Calculations on perovskite BaTiO3 with 1 Sr for Ba and 1 Hf for Ti in 8 formula units (one quasi-random cell, stress-free, space group R3m, pseudocubic axes a ≤ b ≤ c, single domain at 0 K and fixed strain) with LDA (remark: the same calculation in r2SCAN+rVV10 missed its lab check; the cell is polar, so this may be a frozen ferroelectric's response) yield a mean static relative permittivity of 62.3, a static relative permittivity along the a axis of 62.3, a static dielectric tensor component εbb of 62.3 and a static relative permittivity along the c axis of 62.3.

Calculations on polar o-phase HfO₂ (Pca2_1) doped with Ca on 3.12% of cation sites, with 1.56% of the O sites vacant for charge compensation and a further 3.12% vacant uncompensated (zero external stress, random alloy modelled by one Hf₃₁CaO₆₁ SQS) with r²SCAN (remark: not checked against measurements) yield a mean static k value at fixed strain of 21.8, a direction-averaged optical permittivity of 4.99, a κ along the long axis a (static, fixed strain) of 19.4, a static relative permittivity εr along the b axis at constant strain of 23.1 and a static dielectric constant parallel to the polarization axis c at constant strain of 22.8.

Calculations on HfO₂:Mg,Mo (6.25 and 6.25 cat%, respectively) in the monoclinic P21/c phase (zero external stress, random alloy modelled by one Hf₂₈Mg₂Mo₂O₆₄ SQS) with r²SCAN yield a mean static k value at fixed strain of 19.6, a lowest principal static κ at fixed strain of 15.7, an intermediate principal clamped static permittivity ε^S of 20.8 and a highest principal static k value at fixed strain of 22.3.

With r²SCAN, we obtain for polar Pca2₁ Hf₀.₅Zr₀.₅O₂ with cation-site La and anion-site H fractions of 6.25% and 3.12% respectively (zero external stress, random alloy modelled by one Hf₁₅Zr₁₅La₂O₆₂H₂ SQS) a mean static k value at fixed strain of 23.9, a κ along the long axis a (static, fixed strain) of 20.8, a static relative permittivity εr along the b axis at constant strain of 25.5 and a static dielectric constant parallel to the polarization axis c at constant strain of 25.6.

With LDA, we obtain for (La, Al) co-substituted perovskite BaTiO₃ (4 La on Ba sites and 4 Al on Ti sites per 8 formula units) (one SQS realization, stress-free, space group Cc, pseudocubic lattice axes a ≤ b ≤ c, monodomain at 0 K, mechanically clamped) (remark: the same calculation in r2SCAN+rVV10 missed its lab check) a mean static relative permittivity of 62.1, a static relative permittivity along the a axis of 52.2, a static dielectric tensor component εbb of 52.2 and a static relative permittivity along the c axis of 81.9.

Calculations on Mg/Mo co-doped tetragonal HfO₂ (P42/nmc) with 3.12% Mg and 3.12% Mo on the cation sites (zero external stress, random alloy modelled by one Hf₃₀MgMoO₆₄ SQS) with GGA-PBEsol (remark: the same calculation in r2SCAN+rVV10 missed its lab check; the tetragonal cell is distorted, and is tetragonal only on average; the cell is held, and may deform if free) yield a mean static k value at fixed strain of 50.8, a lowest principal static κ at fixed strain of 20.1, an intermediate principal clamped static permittivity ε^S of 58.5 and a highest principal static k value at fixed strain of 73.8.

Calculations on t-phase (P42/nmc) Hf₀.₅Zr₀.₅O₂ with Sr dopants on 3.12% of cation sites and both compensating (1.56%) and uncompensated (1.56%) vacancies on the O sublattice (zero external stress, random alloy modelled by one Zr₁₆Hf₁₅SrO₆₂ SQS) with GGA-PBEsol (remark: the same calculation in r2SCAN+rVV10 missed its lab check; the tetragonal cell is distorted, and is tetragonal only on average; linear only in small fields) yield a mean static k value at fixed strain of 33.6, a lowest principal static κ at fixed strain of 26.1, an intermediate principal clamped static permittivity ε^S of 33.6 and a highest principal static k value at fixed strain of 41.1.

Calculations on Ruddlesden-Popper Ba5Hf4O13 (stress-free, space group Ccce, the ideal Ruddlesden-Popper cell's axes a ≤ b, single domain at 0 K and fixed strain) with LDA (remark: its symmetry isn't settled) yield a mean static relative permittivity of 36.5, a static relative permittivity along the a axis of 41.0, a static dielectric tensor component εbb of 41.0 and a static relative permittivity along the c axis of 27.6.

Calculations on polar Pca2₁ HfO₂ with cation-site La and anion-site H fractions of 3.12% and 1.56% respectively (zero external stress, random alloy modelled by one Hf₃₁LaO₆₃H SQS) with HSE06 yield a mean static k value at fixed strain of 21.0, a κ along the long axis a (static, fixed strain) of 18.5, a static relative permittivity εr along the b axis at constant strain of 22.6 and a static dielectric constant parallel to the polarization axis c at constant strain of 21.9.

Calculations on Hf₀.₅Zr₀.₅O₂:Sr,W (6.25 and 6.25 cat%, respectively) in the monoclinic P21/c phase (zero external stress, random alloy modelled by one Hf₁₄Zr₁₄Sr₂W₂O₆₄ SQS) with r²SCAN+rVV10 yield a mean static k value at fixed strain of 20.4, a lowest principal static κ at fixed strain of 16.5, an intermediate principal clamped static permittivity ε^S of 21.7 and a highest principal static k value at fixed strain of 23.1.

Calculations on Y/Mo co-doped tetragonal Hf₀.₅Zr₀.₅O₂ (P42/nmc) with 12.5% Y and 6.25% Mo on the cation sites (zero external stress, random alloy modelled by one Hf₁₃Zr₁₃Y₄Mo₂O₆₄ SQS) with GGA-PBEsol (remark: the same calculation in r2SCAN+rVV10 missed its lab check; the tetragonal cell is distorted, and is tetragonal only on average) yield a mean static k value at fixed strain of 34.2, a lowest principal static κ at fixed strain of 25.2, an intermediate principal clamped static permittivity ε^S of 36.4 and a highest principal static k value at fixed strain of 41.0.

Calculations on Ca/Mo co-doped tetragonal HfO₂ (P42/nmc) with 3.12% Ca and 3.12% Mo on the cation sites (zero external stress, random alloy modelled by one Hf₃₀CaMoO₆₄ SQS) with LDA (remark: the same calculation in r2SCAN+rVV10 missed its lab check; linear only in small fields) yield a mean static k value at fixed strain of 45.5, a lowest principal static κ at fixed strain of 20.9, an intermediate principal clamped static permittivity ε^S of 50.1 and a highest principal static k value at fixed strain of 65.4.

With r²SCAN, we obtain for monoclinic (P21/c) HfO₂ with N on 3.12% of the anion sites and H on 3.12% of the anion sites (Hf₃₂O₆₀N₂H₂ periodic cell, no epitaxial constraint, relaxed lattice) a mean static k value at fixed strain of 17.5, a lowest principal static κ at fixed strain of 14.9, an intermediate principal clamped static permittivity ε^S of 18.4 and a highest principal static k value at fixed strain of 19.1.

Calculations on tetragonal (P42/nmc) HfO2 with La on 12.5% of the cation sites and compensating vacancies on 3.12% of the O sites, with the dopants filling adjacent cation planes in turn, normal to the polar phase's b axis (stress-free, Hf28La4O62 cell) with r²SCAN (remark: the same calculation in r2SCAN+rVV10 missed its lab check; the tetragonal cell is distorted, and is tetragonal only on average) yield a mean static k value at fixed strain of 30.2, a lowest principal static κ at fixed strain of 27.1, an intermediate principal clamped static permittivity ε^S of 30.9 and a highest principal static k value at fixed strain of 32.6.

Calculations on the 8-formula-unit perovskite BaZrO₃ cell containing 1 In in place of Zr and 1 H on interstitial sites (stress-free Pm cell, most stable ordering found, pseudocubic frame with a ≤ b ≤ c, single-domain state at 0 K, strain held fixed) with LDA (remark: the same calculation in r2SCAN+rVV10 missed its lab check) yield a mean static relative permittivity of 40.9, a static relative permittivity along the a axis of 38.8, a static dielectric tensor component εbb of 47.0 and a static relative permittivity along the c axis of 36.7.

Calculations on a rutile (100) TiO₂/ZrO₂ SL (7 and 1 cation planes alternating, σ = 0, space group P2, ideal rutile-cell axes, monodomain, T = 0 K, strain held fixed) with GGA-PBEsol (remark: the same calculation in r2SCAN+rVV10 missed its lab check; the rutile cell can't hold a distortion that may lower it; functionals disagree on whether it's polar; the cell is polar, so this may be a frozen ferroelectric's response; undoped rutile TiO2 comes out much too soft) yield a mean static relative permittivity of 159, a static dielectric constant perpendicular to the layers of 129, a static relative permittivity along the a axis of 129, a static dielectric tensor component εbb of 154 and a static relative permittivity along the c axis of 193.

Calculations on europium-doped tetragonal Hf₀.₅Zr₀.₅O₂ (space group P42/nmc) with Eu on 12.5% of its cation sites and compensating vacancies on 3.12% of its O sites (zero external stress, random alloy modelled by one Hf₁₄Zr₁₄Eu₄O₆₂ SQS) with r²SCAN+rVV10 (remark: this method missed its lab check; the tetragonal cell is distorted, and is tetragonal only on average; nearer to cubic than to tetragonal) yield a mean static k value at fixed strain of 30.3, a lowest principal static κ at fixed strain of 25.4, an intermediate principal clamped static permittivity ε^S of 30.5 and a highest principal static k value at fixed strain of 35.0.

With r²SCAN, we obtain for monoclinic (P21/c) Hf0.25Zr0.75O2 with Ti on 6.25% of the cation sites (stress-free, one quasi-random Zr23Hf7Ti2O64 cell) a mean static k value at fixed strain of 20.8, a lowest principal static κ at fixed strain of 16.7, an intermediate principal clamped static permittivity ε^S of 21.7 and a highest principal static k value at fixed strain of 24.1.

Calculations on t-phase HfO₂ (P42/nmc) doped with 6.25% Sc (cation-site basis) and 3.12% H (anion-site basis) (zero external stress, random alloy modelled by one Hf₃₀Sc₂O₆₂H₂ SQS) with r²SCAN+rVV10 (remark: this method missed its lab check; the cell is held, and may deform if free) yield a mean static k value at fixed strain of 59.0, a lowest principal static κ at fixed strain of 18.0, an intermediate principal clamped static permittivity ε^S of 74.8 and a highest principal static k value at fixed strain of 84.3.

Calculations on anatase-type TiO₂ containing 2 interstitial H and 1 Ti-site Zn for every 16 formula units (lowest-energy configuration found, relaxed to zero stress, space group P1, parent anatase axes with a ≤ b, single domain at 0 K and constant strain) with GGA-PBEsol (remark: the same calculation in r2SCAN+rVV10 missed its lab check) yield a mean static relative permittivity of 50.6, a static relative permittivity along the a axis of 60.4, a static dielectric tensor component εbb of 64.3 and a static relative permittivity along the c axis of 27.0.

Calculations on perovskite SrZrO₃ with 1 In and 1 Ta both substituting for Zr per 8 formula units (most stable configuration found, fully relaxed (zero stress), space group P-1, a ≤ b ≤ c in pseudocubic setting, single domain, clamped, 0 K) with LDA (remark: the same calculation in r2SCAN+rVV10 missed its lab check) yield a mean static relative permittivity of 32.6, a static relative permittivity along the a axis of 35.4, a static dielectric tensor component εbb of 32.7 and a static relative permittivity along the c axis of 29.5.

Calculations on polar o-HfO₂ co-doped on the cation sublattice with Sc (6.25%) and V (6.25%) (zero external stress, random alloy modelled by one Hf₂₈Sc₂V₂O₆₄ SQS) with HSE06 yield a mean static k value at fixed strain of 27.0, a κ along the long axis a (static, fixed strain) of 21.0, a static relative permittivity εr along the b axis at constant strain of 30.0 and a static dielectric constant parallel to the polarization axis c at constant strain of 30.1.

With r²SCAN+rVV10, we obtain for polar orthorhombic (Pca21) Hf0.25Zr0.75O2 with Ga on 6.25% of the cation sites and compensating vacancies on 1.56% of the O sites (stress-free, one quasi-random Zr23Hf7Ga2O63 cell) a mean static k value at fixed strain of 26.7, a κ along the long axis a (static, fixed strain) of 20.7, a static relative permittivity εr along the b axis at constant strain of 26.7 and a static dielectric constant parallel to the polarization axis c at constant strain of 32.6.

With GGA-PBEsol, we obtain for a rocksalt-structured MgO/ZnO superlattice with (110) interfaces (2 and 2 cation planes in turn, stress-free, space group Pmmn, pseudocubic axes a ≤ b, single domain at 0 K and fixed strain) (remark: not checked against measurements; r2SCAN+rVV10 misses the rise in permittivity seen in real (Be,Mg)O films) a mean static relative permittivity of 16.3, a static dielectric constant perpendicular to the layers of 14.9, a static relative permittivity along the a axis of 16.5, a static dielectric tensor component εbb of 16.5 and a static relative permittivity along the c axis of 16.0.

With r²SCAN+rVV10, we obtain for m-ZrO₂ (space group P21/c) with substitutional Al at 3.12% of cation sites and H at 1.56% of anion sites (zero external stress, random alloy modelled by one Zr₃₁AlO₆₃H SQS) a mean static k value at fixed strain of 19.2, a lowest principal static κ at fixed strain of 15.8, an intermediate principal clamped static permittivity ε^S of 20.2 and a highest principal static k value at fixed strain of 21.5.

With LDA, we obtain for Zn-doped polar orthorhombic ZrO₂ (Pca2₁) with Zn on 3.12% of cation sites and charge-compensating vacancies on 1.56% of O sites ((001) film, equibiaxial strain +2%, one SQS realization, cell contents Zr₃₁ZnO₆₃) (remark: not checked against measurements) a mean static k value at fixed strain of 26.6, a through-thickness static dielectric constant at fixed strain of 27.8, a direction-averaged optical permittivity of 5.44, a κ along the long axis a (static, fixed strain) of 22.3, a static relative permittivity εr along the b axis at constant strain of 29.6 and a static dielectric constant parallel to the polarization axis c at constant strain of 27.8.

Calculations on rutile TiO2 with 1 Y for Ti and 1 P for Ti in 16 formula units (lowest arrangement found, stress-free, space group P1, the ideal rutile cell's axes a ≤ b, single domain at 0 K and fixed strain) with LDA (remark: the same calculation in r2SCAN+rVV10 missed its lab check; the rutile cell can't hold a distortion that may lower it; the cell is polar, so this may be a frozen ferroelectric's response; undoped rutile TiO2 comes out much too soft) yield a mean static relative permittivity of 129, a static relative permittivity along the a axis of 113, a static dielectric tensor component εbb of 118 and a static relative permittivity along the c axis of 155.

With LDA, we obtain for S-for-anion substituted P42/nmc Hf₀.₅Zr₀.₅O₂, 1.56% of the anion sites (zero external stress, random alloy modelled by one Hf₁₆Zr₁₆O₆₃S SQS) (remark: the same calculation in r2SCAN+rVV10 missed its lab check; linear only in small fields; functionals disagree widely) a mean static k value at fixed strain of 72.1, a lowest principal static κ at fixed strain of 19.6, an intermediate principal clamped static permittivity ε^S of 62.7 and a highest principal static k value at fixed strain of 134.0.

Calculations on Hf₀.₅Zr₀.₅O₂:Mg,W (6.25 and 6.25 cat%, respectively) in the monoclinic P21/c phase (zero external stress, random alloy modelled by one Hf₁₄Zr₁₄Mg₂W₂O₆₄ SQS) with HSE06 yield a mean static k value at fixed strain of 19.3, a lowest principal static κ at fixed strain of 15.9, an intermediate principal clamped static permittivity ε^S of 20.3 and a highest principal static k value at fixed strain of 21.8.

With HSE06, we obtain for polar orthorhombic (Pca21) Hf0.5Zr0.5O2 with La on 12.5% of the cation sites, Ti on 6.25% of the cation sites and compensating vacancies on 3.12% of the O sites (stress-free, one quasi-random Hf13Zr13La4Ti2O62 cell) a mean static k value at fixed strain of 25.0, a κ along the long axis a (static, fixed strain) of 21.8, a static relative permittivity εr along the b axis at constant strain of 25.1 and a static dielectric constant parallel to the polarization axis c at constant strain of 28.1.

With HSE06, we obtain for Sc/Mo co-doped tetragonal HfO₂ (P42/nmc) with 6.25% Sc and 3.12% Mo on the cation sites (zero external stress, random alloy modelled by one Hf₂₉Sc₂MoO₆₄ SQS) (remark: the same calculation in r2SCAN+rVV10 missed its lab check; the tetragonal cell is distorted, and is tetragonal only on average) a mean static k value at fixed strain of 41.4, a lowest principal static κ at fixed strain of 19.2, an intermediate principal clamped static permittivity ε^S of 50.4 and a highest principal static k value at fixed strain of 54.7.

Calculations on polar o-Hf₀.₅Zr₀.₅O₂ co-doped on the cation sublattice with Ba (6.25%) and Nb (12.5%) (zero external stress, random alloy modelled by one Hf₁₃Zr₁₃Nb₄Ba₂O₆₄ SQS) with r²SCAN yield a mean static k value at fixed strain of 28.2, a κ along the long axis a (static, fixed strain) of 24.3, a static relative permittivity εr along the b axis at constant strain of 31.2 and a static dielectric constant parallel to the polarization axis c at constant strain of 29.0.